DFT results

## ScInAl2N4 (P2/m)
PBEsol results
lattice parameter along the a axis: 5.247 angstrom
lattice constant b: 3.058 angstrom
c: 5.321 angstrom

## SrSnS3 (Pnma)
PBEsol results
lattice parameter along the a axis: 8.124 angstrom
lattice constant b: 3.871 angstrom
c: 14.11 angstrom
mass per unit volume: 4.528 g cm⁻³
avg. NN distance r_NN: 2.630 angstrom
separation of the closest pair of atoms: 2.459 angstrom